Task: estimate the PBE result for TiCo2Al2 (I4/mmm, no. 139).
Answer: polycrystalline transverse sound velocity 3.524 km s⁻¹ and θD from elastic constants 492.9 K

Q: What does SevenNet-l3i5 (machine-learned potential) give for 3C-silicon carbide (F-43m, no. 216)?
A: The polycrystalline transverse sound velocity is 6.277 km s⁻¹ and the θD from elastic constants is 945.9 K.
Experiment gives it a Debye temperature of 1200 K (3C). Experiment gives SiC (phase not stated) a transverse speed of sound of 7.2 km/s (ceramic, armour-grade tile, density 3.155 g/cm3, ultrasonic).

Q: What does SevenNet-0 (machine-learned potential) give for AlIn3O6 (R32, no. 155) (R3 order with 38% unlike pairs)?
A: The polycrystalline transverse sound velocity is 3.091 km s⁻¹ and the θD from elastic constants is 450.0 K.

Task: estimate the PBE result for GaAl2P2As (Imm2, no. 44).
Answer: polycrystalline transverse sound velocity 3.701 km s⁻¹ and θD from elastic constants 438.2 K